[DD-PBE0] substitutional N on the O site in amorphous Ga-Zn-O (Ga:Zn = 5:1) (remark: a learned potential made the glass; not checked against measurements, and a related check on crystals missed): standard deviation σ of the site-resolved reaction energies for filling oxygen vacancies of charge 0 from ½N2 to give defects of charge -1 with the Fermi level at the bottom of the conduction band = 0.42 eV
[HSE06 (relaxed in HSE06)] substitutional F on the O site in amorphous Ga-Zn-O (Ga:Zn = 1:1) (remark: a learned potential made the glass; not checked against measurements): standard deviation σ of the site-resolved reaction energies for filling oxygen vacancies of charge 0 from ½F2 to give defects of charge +1 with the Fermi level at the bottom of the conduction band = 0.37 eV, standard deviation σ of the site-resolved reaction energies for filling oxygen vacancies of charge +2 from ½F2 to give defects of charge +1 with the Fermi level at the bottom of the conduction band = 0.52 eV